Calculated properties

Q: What does r²SCAN give for amorphous Si24.6Mg14Y3.8O34.5N23 (remark: a learned potential made the glass)?
A: The DC dielectric constant is 9.61.

Q: What does r²SCAN give for amorphous Si:H (55 at.% Si and 45 at.% H, 2.145 g/cc) (remark: a learned potential made the glass)?
A: The DC dielectric constant is 12.0.

Task: estimate the r²SCAN result for amorphous GeAsTeSe (atomic ratio Ge:As:Te:Se = 26:17:39:18) (remark: a learned potential made the glass).
Answer: DC dielectric constant 20.0

Task: estimate the r²SCAN result for amorphous Ta21.3Si7.2Al1.5O70 (remark: a learned potential made the glass).
Answer: DC dielectric constant 11.6

Q: What does r²SCAN give for amorphous Si32Al9.6O18.7N39.7 (remark: a learned potential made the glass)?
A: The DC dielectric constant is 8.24.

Q: What does r²SCAN give for amorphous Zn24.2Ga15.9Ge4O55.9 (remark: a learned potential made the glass)?
A: The DC dielectric constant is 11.8.

Q: What does r²SCAN give for amorphous Hf31.7Ba2.4O65.9 (remark: a learned potential made the glass)?
A: The DC dielectric constant is 18.8.

Task: estimate the r²SCAN result for amorphous Si17.2Y14.3Al5.1O63.4 (remark: a learned potential made the glass).
Answer: DC dielectric constant 9.75

Q: What does r²SCAN give for amorphous Zr47Si29Y24 oxide (remark: a learned potential made the glass)?
A: The DC dielectric constant is 14.9.

Q: What does r²SCAN give for amorphous Al67B33 oxynitride with 24% N (remark: a learned potential made the glass)?
A: The DC dielectric constant is 7.22.

Task: estimate the r²SCAN result for amorphous Hf18.3Ti15O66.7 (remark: a learned potential made the glass).
Answer: DC dielectric constant 23.2

Q: What does r²SCAN give for amorphous Sn10.5In10.1Zr9Ga6.5O63.9 (remark: a learned potential made the glass)?
A: The DC dielectric constant is 15.7.